Calculations on AgCrO4 (Cmcm) with r2SCAN+U yield a theoretical density of 4.38 g/cm³ and a ΔE vs. competing phases of 41 meV per atom.
With VASP (PBEsol with hybrid band edges), we obtain for ZnTe:Li ([Li] = 10^17 cm⁻³, growth temperature 800 °C, anion share 0.4) a log10 of the p-type carrier density in 1/cm³ of 16.89, a compensating charge density (log10 of the value in cm⁻³) of 16.16, a log10 of the solid solubility limit in atoms/cm³ of 20.68 and a supersaturation of the dopant of -0.709 eV.
With DFT (r2SCAN), we obtain for the (0001) surface of Pb2Bi2Te5 (P-3m1) a work function φ of 5.64 eV.
With our DFT code (LDA), we obtain for Si in Ge(001) (strain −1.5%, Δμ_Sb = −0.13 eV) a surface energy (E_surf) of 0.516 J/m², a clearing chemical potential of -0.665 eV, an averaged surface stress of 0.139 N/m, a distance in chemical potential to a phase boundary of 0.53 eV and an energy change on segregation of 0.0556 eV.
Calculations on F on a 3-fold site in a 2 nm HfO2 film over a 1.205 nm SiO2 interfacial layer with a +0.4 V dipole layer with HSE06 trap levels in multiphonon rate equations with Poisson's equation yield a log₁₀ of the threshold voltage shift ΔV_th in mV of -0.817.
Calculations on Ru4CaLiP4 (Cmmm, no. 65) with DFT (r2SCAN) yield an enthalpy of formation of -0.88 eV atom⁻¹.
With r2SCAN+rVV10, we obtain for Mg3Bi2Cl12 (P312, no. 149) a total magnetic moment per atom of 0.00 μB per atom.
Calculations on ReSbO6 (R-3) with r2SCAN+rVV10 yield a total magnetic moment per atom of 0.00 μB per atom.
With r2SCAN+rVV10, we obtain for the (0001) surface of KNa3Th2P4 (P-3m1) (another cut) (remark: may be polar) a specific surface energy of 0.63 J/m².
With r2SCAN+rVV10, we obtain for the PdKAs (0 0 1) surface (P4/nmm, no. 129) a specific surface energy of 0.23 J/m².
Calculations on NiCoSi (Pnma, no. 62) with DFT (r2SCAN) yield an average volume per atom of 10.5 Å^3/atom.
With PET-MAD, on a structure that it relaxed and DFT didn't, we obtain for the Ir5Gd (10-10) surface (P6/mmm, no. 191) a N adsorption energy from a machine-learned potential (structure relaxed with the same potential) of -0.41 eV, an O adsorption energy from a machine-learned potential (structure relaxed with the same potential) of -0.94 eV and a ΔE_ads(N*) − ΔE_ads(O*) (MLFF energies, MLFF-optimised structures) of 0.53 eV.
Calculations on Be2RaO3 (R3, no. 146) with r2SCAN+rVV10 yield a theoretical density of 6.31 g/cm³, a ΔE vs. competing phases of 13 meV per atom and a cohesive energy of 5.87 eV atom⁻¹.
With DFT (r2SCAN), we obtain for ThPbI6 (P-31c, no. 163) an enthalpy of formation of -1.15 eV atom⁻¹.
Calculations on YCuOS (R-3m) with DFT (r2SCAN) yield an average volume per atom of 15.4 Å^3/atom.
With our DFT code (PBE, 216 sites), we obtain for VV⁰ in 3C-SiC at (+0.4, −2, −2)% strain a D value of 1020 MHz, a transverse ZFS E of 0.407 MHz, an isotropic hyperfine coupling of ¹³C at C1 of 61.1 MHz and a ¹³C anisotropic hyperfine parameter b (C1 site) of 20.8 MHz.